First-principles data

transition-state theory on r2SCAN+rVV10 run on amorphous WO3 slab with a surface OH density of 4.1 per nm², modeling the native oxide on tungsten, MoO2Cl2 adsorbed on a full inhibitor layer of butanethiol (bound by BuSH + OH* → C4H9S* + H2O; 4.1 per nm²), less one molecule per cell,, 1.46 nm² cell, gas at 10 Pa (remark: not checked against measurements; one patch of a glass that a learned potential made; with estimated vibrations) finished: common logarithm of the fraction of sites occupied by the intact molecule at equilibrium at 400 °C, disregarding reactions = -7.5